First-principles data

formula; space group; theory; energy of mixing from Pb2SeTe and Pb2STe in the P4/mmm structure [meV/atom]
Pb4SeSTe2; P4/mmm, #123; r²SCAN; 1.778